{"formula": "BaIr2P2 (barium iridium phosphide)", "sg": "I4/mmm, No. 139", "case": "(001)-oriented surface, terminated by a half layer of Ba over P", "xc": "r2SCAN", "outer atoms move out from slab middle (Ba) [Å]": -0.38}
{"formula": "ScSiSe3(0001) surface", "sg": "R-3, No. 148", "case": "terminated by 3 Se over Si", "xc": "r²SCAN+rVV10", "outer atoms move out from slab middle (Se) [Å]": 0.01}